DFT results

hexagonal WS₂O (P6/mmm) by LDA (remark: doubtful: the cell and its end members may not have kept one structure) => alloy formation enthalpy from the P6/mmm parent compounds WO₃ and WS₃ -2.123 meV/atom